Computed values

Interstitial H in alpha-quartz SiO2 in P3221 (charge 0, spin 1/2, about C2 symmetry, nucleus: Si with 4 O at 1.61 to 1.62 Å, 2.47 Å from the atom with the most spin, mean of 2 alike) was studied in DD-PBE0 on HSE06 geometries (remark: this charge is never the stable one; the isotropic part lacks core polarization), where its isotropic hyperfine constant a(²⁹Si) equals 3.96 MHz and its A<sub>dip</sub>(²⁹Si) (A∥ = A<sub>iso</sub> + 2A_dip) equals -0.60 MHz.
Bi on Ga's site in ZnInGaO4 in R3m was studied in DD-RSH-CAM (remark: a further charge may be stable), where its highest stable charge state equals 2 e and its minimum stable charge state equals 0.00 e.